Task: estimate the r2SCAN+rVV10 result for CuGaGeP$_{3}$ (No. 3).
Answer: density 4.38 g/cm³, energy above competing phases 73 meV/atom, cohesive energy 3.84 eV/atom and states at Fermi level 0.15 per eV per atom

Q: What does DFT-r2SCAN give for HfTa2W4 (R-3m)?
A: The density is 16.95 g/cm³, the energy above competing phases is 73 meV/atom and the cohesive energy is 7.79 eV/atom.

Q: What does DFT-r2SCAN give for Ho$_{8}$Os$_{6}$Ir$_{18}$B$_{5}$ (No. 221)?
A: The density is 17.82 g/cm³, the energy above competing phases is 144 meV/atom and the states at Fermi level is 0.41 per eV per atom.

Q: What does DFT-r2SCAN give for TiNiSn (titanium nickel tin) (No. 186)?
A: The density is 7.34 g/cm³, the energy above competing phases is 70 meV/atom and the cohesive energy is 4.71 eV/atom.
Experimentally, TiNiSn (AgAsMg type, F-43m) has a density of 7.14 g/cm³ (powder, X-ray density).

Q: What does DFT-r2SCAN give for BaWCu2 (Pmma)?
A: The density is 8.10 g/cm³, the energy above competing phases is 83 meV/atom, the cohesive energy is 4.39 eV/atom and the states at Fermi level is 0.50 per eV per atom.

Task: estimate the DFT-r2SCAN result for Ba$_{4}$CoS$_{5}$ (No. 26).
Answer: density 4.35 g/cm³, energy above competing phases 24 meV/atom and cohesive energy 4.79 eV/atom

Q: What does DFT-r2SCAN give for FeGa$_{2}$Sn (No. 56)?
A: The density is 7.65 g/cm³, the energy above competing phases is 95 meV/atom and the cohesive energy is 3.39 eV/atom.

Task: estimate the DFT-r2SCAN result for Zr$_{2}$Mn$_{3}$Au (No. 194).
Answer: density 8.56 g/cm³, energy above competing phases -7 meV/atom, cohesive energy 4.39 eV/atom and states at Fermi level 0.64 per eV per atom